First-principles data

TcOCl2 (space group Immm) by r²SCAN+rVV10 -> Tc 4d PDOS at EF (states/eV/Tc atom) 1.22, O 2p PDOS at EF (states/eV/O atom) 0.20, Cl 3p PDOS at EF (states/eV/Cl atom) 0.11
Ba2PaP3 (space group C2/m) by r²SCAN + SOC -> hole-band spin splitting 0.00 meV, linear spin-splitting coefficient for holes 0.00 eV Å, conduction-electron spin splitting 0.00 meV, CB spin-splitting coefficient α 0.00 eV Å
Pt2Al (space group Pnma) by r²SCAN -> bare conduction-electron plasma energy Ep 4.18 eV, minimum unscreened plasma energy over polarizations 3.33 eV, −Re(ε)/Im(ε) at a wavelength of 633 nm 0.18, solar-weighted absorptance of an optically thick sample 40 %, T_vis of a 10 nm film 23 %, mean interband ε″ (800–2500 nm) 39
Y3Ni8Ir (space group R-3m) by r²SCAN -> Y 4d PDOS at EF (states/eV/Y atom) 0.40, Ni 3d PDOS at EF (states/eV/Ni atom) 0.74, Ir 5d PDOS at EF (states/eV/Ir atom) 0.46
HgFe2Br6Cl2 (space group P-3) by r²SCAN+U+rVV10 -> electron effective mass mn* (density of states) 5.0 m0, conduction-band effective DOS at room temperature 2.8e+20 cm^-3, energy of the next same-spin conduction band above the lowest conduction band 0.12 eV, effective mass of a hole (m*h) 3.5 m0, m*_DOS,h 4.2 m0, Nv at room temperature 2.1e+20 cm^-3
InNb3Te3 (space group P21/m) by r²SCAN+rVV10 -> minimum Nb–Nb interatomic distance 2.68 Å, closest Nb–Te contact distance 2.81 Å, closest In–Te contact distance 3.27 Å
AgMnF4·4H2O (space group P21/m) by r²SCAN+U+rVV10 -> me* along b 2.6 m0, electron mass 2° off the a-axis 5.8 m0, conduction-band effective mass at 2° from the normal to the (001) plane 15 m0
Ba2UO5 (space group C2/c) by r²SCAN shifted to the HSE06 gap + SOC -> refractive index along the c axis at 589 nm 1.93, nb(589 nm) 1.98, refractive index at 589 nm normal to the bc plane 2.01
Zr2Ni2Rh (space group P4/mbm) by r²SCAN -> width of the hyperbolic region 0.00 eV, mean interband ε″ (800–2500 nm) 38
Ba2CuGa2 (space group C2/m) by r²SCAN -> Ba 5d PDOS at EF (states/eV/Ba atom) 0.58, Cu 3d PDOS at EF (states/eV/Cu atom) 0.12, Ga 4s PDOS at EF (states/eV/Ga atom) 0.040, Ga 4p PDOS at EF (states/eV/Ga atom) 0.68
Nb8Fe2PdSb4 (space group I-42m) by r²SCAN -> Nb 4d orbital occupancy per atom 4.4, normalized first moment of the occupied Nb 4d projected density of states about EF -2.32 eV, Fe 3d orbital occupancy per atom 6.6, normalized first moment of the occupied Fe 3d projected density of states about EF -2.91 eV, Pd 4d orbital occupancy per atom 9.4, normalized first moment of the occupied Pd 4d projected density of states about EF -3.60 eV
Sm4Co3Ga16 (space group P4/mmm) by r²SCAN -> bare conduction-electron plasma energy Ep 2.74 eV, minimum unscreened plasma energy over polarizations 1.54 eV, lowest volume plasmon energy Ep 14.70 eV, solar-weighted absorptance of an optically thick sample 41 %, T_vis of a 10 nm film 15 %, width of the hyperbolic region 0.00 eV